Calculated properties

| compound | system | method | remark | mean bond length ⟨r⟩ of the stretching bonds [Å] | Cartesian harmonic force constant k coupling the two atoms along their bond [eV/Å²] |
|---|---|---|---|---|---|
| α-cristobalite SiO2(101) with 4.9 single silanols per nm² | band of the antisymmetric C-H stretch of CH2 bonded to C and O (3 modes per cell) at the reacting site after the step O-H* + Hf(OEt)4 → O-Hf(OEt)3* + EtOH, 1.6 nm² cell | r2SCAN+rVV10 | the product may have lower forms | 1.098 | 28.4 |